Calculated properties

crystal & symmetry & case & experimental value & functional & result \\
\hline
alpha-quartz SiO2 & P3221 & - & band gap = 9.0 eV (quartz, approximate) & DFT (r2SCAN) & calculated band gap 6.60 eV \\
CeIr$_3$ & R-3m, rhombohedral & uniaxial strain ∥ [11-20]: -1.6% & - & PET-OMat-S (machine-learned potential) & energy relative to the unstrained cell 3.030 meV/atom; uniaxial stress, positive in tension -3.389 GPa \\
LaRuPtSi$_2$ & P4/nmm, tetragonal & - & - & hybrid DFT (HSE06) & volume 17.7 Å³ per atom \\
BeCd$_3$TeS$_3$ & Amm2, orthorhombic & - & - & BEEF-vdW & hole mass (harmonic mean over directions) 0.306 m_e; median energy of the optical transitions 5.041 eV \\
CSe$_2$ & Pa-3, cubic & 0.5 GPa & - & r2SCAN+rVV10 & lattice constant a 6.939 Å; density 3.379 g/cm³; mean distance to the nearest neighbour 1.692 Å; shortest distance from C to its first shell of neighbours 1.692 Å; longest distance from C to its first shell of neighbours 1.692 Å; change in volume -5.160 % \\
1T-CrTe$_2$ & P-3m1, trigonal & - & - & PBEsol+DMFT & largest lasting moment of a d shell in the paramagnet 3.116 μB; largest instantaneous moment of a d shell 3.382 μB \\
Sr$_2$AuZn$_3$ & Imm2, orthorhombic & - & - & DFT (r2SCAN) & density of states within about 0.2 eV of the Fermi level 0.628 states/eV per atom \\
Ti2VTe4 & P-1 & +1.6% biaxial strain in the (001) plane & - & PBEsol+DMFT & largest lasting moment of a d shell in the paramagnet 2.521 μB; largest instantaneous moment of a d shell 2.858 μB \\